DFT results

Within HSE06, Ge10Se17F6 [C2] is found to have a theoretical bandgap of 2.12 eV.